[GGA-PBEsol] ordered In0.6Ga0.4As0.4P0.6 (R3m): ΔH_f = -0.22 eV atom⁻¹
[r²SCAN] Mg3Cd2ZnSe6 (P-4m2): theoretical density = 4.372 g/cm^3, mean distance to the closest neighbouring atom = 2.563 Å, length of lattice vector a = 4.214 Å, unit cell dimension c = 17.91 Å, avg. NN distance at the Se site (4 neighbors) = 2.583 Å
[LDA] HfTiNi2Ge4 (P4mm) (remark: doubtful: it includes the strain energy of another functional's geometry): ΔH_f = -0.56 eV atom⁻¹
[HSE06] Ba2Mg3In (R-3m): electronic DOS in a window of about ±0.2 eV centered on the Fermi energy = 0.736 states/eV per atom, isotropic shear modulus μ (Hill approximation) = 15.75 GPa, Young's modulus (Voigt–Reuss–Hill average) = 39.09 GPa, C11 = 46.78 GPa, C12 = 16.83 GPa, C13 = 13.25 GPa
[DD-PBE0] NaLi2N9 (C2/m): computed band-gap energy = 7.09 eV
[HSE06] ScRh2Pt (P4/mmm): θ_D^el = 408.3 K
[rSCAN] SnSi2 (Imma), -1.5% biaxial strain in the (001) plane: electronic DOS in a window of about ±0.2 eV centered on the Fermi energy = 0.111 states/eV per atom
[LC-ωPBE] ordered Cs0.25Rb0.25K0.5CdAs (C2/m): computed direct band gap = 5.295 eV
[r2SCAN+rVV10] ordered Al0.5Ga0.5P0.25As0.5Sb0.25 (P1): hole effective mass m_h* harmonically averaged over directions = 0.211 m_e
[r²SCAN] SrZn2AlGe (I4mm): theoretical density = 5.186 g/cm^3, mean distance to the closest neighbouring atom = 2.712 Å, length of lattice vector a = 4.324 Å, unit cell dimension c = 10.89 Å, avg. NN distance at the Al site (5 neighbors) = 2.579 Å
[MACE-MPA-0 (machine-learned potential)] LiTlSSe (I2_12_12_1): mean atomic volume = 26.3 Å3/atom
[r²SCAN] iridium dioxide (P4_2/mnm), -1.2% biaxial strain in the (110) plane: lattice strain perpendicular to the (110) planes = 0.669 %
[PET-MAD-S 1.6 (machine-learned potential)] MgBeC4 (Cmmm): lowest zone-center optical phonon frequency (negative if imaginary) = -385.5 cm-1
[AM05] LaMgNi2Ga2 (P-3m1), at 6 GPa: mean atomic volume = 16.6 Å3/atom
[r2SCAN+rVV10] NaLi5Cl3Br3 (P1): enthalpy of mixing ΔH_mix from the P-4m2 end members Li2ClBr and Na2ClBr = 4.648 meV per atom
[HSE06] hexagonal perovskite barium nickelate: computed band-gap energy = 3.25 eV